Calculated properties

α-cristobalite SiO₂(101) with a single-silanol density of 4.9 nm⁻², band of the O-H stretch of weakly hydrogen-bonded OH bonded to Si (the lower in wavenumber of 2 such; one mode per cell) at the reacting site before the step O-HfCl3* + O → O-HfOCl2* + Cl (earlier: HfCl4 binds at O-H and loses Cl as HCl), A_cell = 1.6 nm²; PBEsol (remark: not checked against measurements); IR intensity per cell with the field normal to the surface 10 km/mol
β-Si₃N₄(0001) with surface densities of 6.0 nm⁻² for NH₂ and 6.0 nm⁻² for NH, band of the symmetric N-H stretch of weakly hydrogen-bonded NH2 bonded to Si (one mode per cell) at the reacting site after the step N-H* + Hf(NMe2)4 → N-Hf(NMe2)3* + HNMe2, A_cell = 1.5 nm²; rev-vdW-DF2 (remark: not checked against measurements; the product may have lower forms); IR intensity per cell with the field normal to the surface 8.3 km/mol
clean Si(001)-2×1, band of the rock of SiH3 bonded to Si (one mode per cell) at the reacting site after the step Si2H6(g) → Si2H5* + H* (at the two atoms of one dimer (bare Si and bare C)), 2.4 nm² cell; PBEsol (remark: not checked against measurements; the product may have lower forms); IR intensity per cell with the field normal to the surface 5.4 km/mol
bare Mo(110), band of the bend of CH bonded to two C and two Mo (mixed with the C-C stretch of CH bonded to two C and Mo; the highest in wavenumber of 7 such; one mode per cell) at the reacting site before the step C5H5* + H* → CpH (earlier: CpH dissociates at a bond to H), 1.1 nm² cell; r2SCAN+rVV10 (remark: not checked against measurements); IR intensity per cell with the field normal to the surface 0.0 km/mol